First-principles data

SevenNet-l3i5 (machine-learned potential) predicts that PtTe₅ in P2/m, monoclinic has a shear modulus (Hill average) of 12.66 GPa, a Young's modulus (Hill average) of 32.20 GPa, a Poisson's ratio (Hill average) of 0.272, a longitudinal speed of sound in a polycrystal of 2.282 km/s, a transverse speed of sound in a polycrystal of 1.278 km/s and an elastic Debye temperature of 136.7 K.